Simulation summary

NiY$_{6}$Se$_{5}$ (C2/m) was studied in r2SCAN meta-GGA, where its nickel electric field gradient (V$_{zz}$) equals -1.66 ×10²¹ V/m², its nickel electric field gradient (EFG) asymmetry parameter equals 0.82, its magnitude of e²qQ/h at the Ni site equals 6.50 MHz and its maximum nickel nuclear quadrupole resonance (NQR) frequency equals 3.60 MHz.

Within r2SCAN meta-GGA, Ga$_{3}$Ir$_{4}$ScY$_{2}$ (P$\bar{4}$m2) is found to have a nearest-neighbour Ir–Ga distance of 2.46 Å, a nearest-neighbour Sc–Ir distance of 2.62 Å and a nearest-neighbour Y–Ga distance of 3.12 Å.

Bi$_{3}$Rh$_{4}$MgSr$_{2}$ (P$\bar{4}$m2) was studied in r2SCAN meta-GGA, where its average volume per atom equals 23.0 Å^3/atom.

Within r2SCAN meta-GGA, anduoite (RuAs$_{2}$) is found to have a magnitude of e²qQ/h at the As site of 138 MHz and a maximum arsenic nuclear quadrupole resonance (NQR) frequency of 72.3 MHz.

C$_{18}$H$_{13}$Cl$_{2}$N$_{3}$OS (P$\bar{1}$) was studied in r2SCAN+rVV10 shifted to the HSE06 gap, where its RI at 589 nm (vibration direction 31° from b) equals 1.56, its refractive index at 589 nm at 40° to the c axis equals 1.98 and its refractive index n at 37° from [100] (λ = 589 nm) equals 2.23.

Within r2SCAN+rVV10, NaPb2ICl4 (C2/m) is found to have a sodium electric field gradient (V$_{zz}$) of 0.53 ×10²¹ V/m², a sodium electric field gradient (EFG) asymmetry parameter of 0.16, a magnitude of e²qQ/h at the Na site of 1.33 MHz, a maximum sodium nuclear quadrupole resonance (NQR) frequency of 0.667 MHz, a lead electric field gradient (V$_{zz}$) of 16.0 ×10²¹ V/m² and a lead electric field gradient (EFG) asymmetry parameter of 0.32.

Sc3Co8Ga (R3m) was studied in r2SCAN meta-GGA, where its Sc 3d orbital occupancy per atom equals 2.0, its E$_{F}$-referenced center of mass of the occupied Sc 3d partial DOS equals -2.31 eV, its Co 3d orbital occupancy per atom equals 7.8, its E$_{F}$-referenced center of mass of the occupied Co 3d partial DOS equals -2.67 eV, its Ga 4s orbital occupancy per atom equals 1.3 and its E$_{F}$-referenced center of mass of the occupied Ga 4s partial DOS equals -7.18 eV.

Within r2SCAN meta-GGA, BaMgRhIn3 (Pmma) is found to have an average volume per atom of 25.2 Å^3/atom.

Tl2HgUCl6 (P1) was studied in r2SCAN+U, where its local magnetic moment on U equals 1.87 μ_B.

CuPdGaO4 (Imma) was studied in r2SCAN meta-GGA, where its density of states effective mass for electrons equals 0.75 mₑ, its conduction band effective density of states N$_{c}$ at room temperature equals 1.6e+19 cm⁻³, its CB1–CB2 separation equals 0.51 eV, its hole effective mass equals 3.4 mₑ, its density-of-states mass m$_{d}$* for holes equals 4.2 mₑ and its hole effective density of states (Nv) at room temperature equals 2.2e+20 cm⁻³.

Within r2SCAN meta-GGA, KMgCl$_{3}$·6H$_{2}$O (C2/c) is found to have a splitting of the top two valence bands of 0.00 eV.

Ga$_{2}$Ni$_{4}$Sc$_{3}$ (C2/m) was studied in r2SCAN meta-GGA, where its nearest-neighbour Ni–Ga distance equals 2.40 Å, its NN Ni–Ni separation equals 2.40 Å and its nearest-neighbour Sc–Ni distance equals 2.56 Å.